Calculated properties

Li4V3Mn3O12 (F222) was studied in DFT-r2SCAN, where its total magnetic moment per atom equals 0.7 Bohr magnetons per atom.